First-principles data

compound; space group; system; method; calculated bandgap energy [eV]; observed
intermetallic Ag3GaAl2; Pmmn, #59; -; r²SCAN; 0.00; -
intermetallic HfZr2Co3 (10-10) surface; P-3m1, #164; 3.8 Å slab; HISS; 0.00; -
intermetallic NbRh; P2/m, #10; -; OFR2; 0.00; NbRh (phase not stated): band gap = 0 eV (a metal, no gap)
intermetallic Mg3La2Co2 (100) surface; C2/m, #12; 9.9 Å slab; GGA-PBEsol; 0.00; -